formula & space group & system & method & result \\
\hline
SrV3O8 & C2/m & (110) surface, 14.0 Å film & HISS & E_vac − E_CBM 3.9 eV \\
Zr5Fe4Co(110) & P4/mmm, tetragonal & 8.9 Å slab & r²SCAN & density of electronic states g(E) within roughly 0.2 eV on either side of the Fermi level 0.916 states/eV per atom; spin polarization P close to the Fermi level -31.39 %; maximum site-projected spin moment 2.523 μB \\
ordered Hf0.8Ti0.2N(110) & I4/m, tetragonal & 19.9 Å slab & r²SCAN+D3(BJ) & workfunction 2.8 eV \\
LaAuO3 & P21/m, monoclinic & Zn on the Au site (Zn_Au), 1 in every 6 substituted & WC & net spin magnetisation per cell 1 μB; maximum site-projected spin moment 0.230 μB \\